Calculated properties

| Formula | Symmetry | Case | Theory | Result |
|---|---|---|---|---|
| PtNi₈ | I4/mmm | spin polarisation off | r²SCAN+rVV10 | D(E) averaged from about 0.4 eV below to about 0.4 eV above EF 2.131 states/eV per atom; ΔE relative to the ferromagnetic (FM) start 122.3 meV per Ni atom |
| YTiAu₆ | P1 | P1 chemical order, 67% hetero-pairs | r2SCAN meta-GGA | D(E) averaged from about 0.4 eV below to about 0.4 eV above EF 0.494 states/eV per atom; energy per atom referenced to the Pmm2 atomic arrangement 6.626 meV per atom |